Computed values

We ran HSE06+SOC on p-type conduction in hexagonal molybdenum sulfide (MoS₂) [P6₃/mmc] and found that its (S²σ/τ)_max at T = 600 K is 19 ×10¹⁰ W/(m K² s).
We ran GW (G0W0@r2SCAN) on tetragonal sodium uranium fluoride (Na₂UF₈) [I4/mmm] and found that its calculated minimum direct energy gap is 6.26 eV, its Z factor at the valence band edge is 0.73, its Z(CBM) is 0.72, its calculated band gap including spin-orbit coupling is 6.08 eV and its calculated direct band gap with SOC is 6.13 eV.
We ran HSE06+SOC on electrons in Bi3ScS6 [P21/m] and found that its Seebeck coefficient α for a doping density of 1e+21/cm³ at 600 K is -29 uV/K.
When BaAlCr2O8 [P1] is calculated with r2SCAN+U, the calculated bandgap is 0.1 eV.
We ran r2SCAN+rVV10 on rhombohedral K₆OCl₃ [R-3c] and found that its mean Bader charge on potassium atoms is 0.78 e, its mean Bader charge on oxygen atoms is -1.51 e and its mean Bader charge on chlorine atoms is -0.89 e.
We ran r2SCAN+rVV10 on Mg3HgSe4 [Pmn21] and found that its root-mean-square displacement of Mg along one axis at 298 K is 0.131 Å, its root-mean-square displacement of Hg along one axis at 298 K is 0.164 Å and its root-mean-square displacement of Se along one axis at 298 K is 0.123 Å.
We ran r2SCAN on Cs2AuF6 [C2/m] and found that its abs(C_Q) for Au is 348 MHz and its position of the highest-frequency peak in the gold NQR spectrum is 174 MHz.
We ran r2SCAN+SOC on tetragonal Ti-Mn-Pd compound Ti₈MnPd₃ [P4/mmm] and found that its MAE/V is -0.015 MJ/m³ and its MCA energy is -0.017 meV per magnetic atom.
When a Mg_Cu center in orthorhombic lanthanum copper hafnium nitride (LaCuHf₂N₄) [Cmcm] (in equilibrium with the phases into which the crystal would decompose) is calculated with r2SCAN with HSE06 band edges (remark: further charges may be stable), the defect formation energy E^f for a mid-gap Fermi level is 0.52 eV.
We ran r2SCAN on the 193Ir Mössbauer spectrum of La2IrGa2 [C2/m] and found that its quadrupole splitting ΔE_Q of Ir is -6.11 mm/s, its EFG V_zz (Ir) is -36.9 ×10²¹ V/m² and its (V_xx − V_yy)/V_zz at the Ir site is 0.68.
When ZnSeO4·H2O [C2/c] (at 300 K) is calculated with r2SCAN, the median mean free path of heat carriers is 15 nm and the median τ_ph (heat carriers) is 6.0 ps.
When rhombohedral Sc-Pd-Pt-Ag compound Sc₄Pd₂PtAg [R-3m] is calculated with r2SCAN, the EFG V_zz (Pt) is 3.64 ×10²¹ V/m² and the (V_xx − V_yy)/V_zz at the Pt site is 0.00.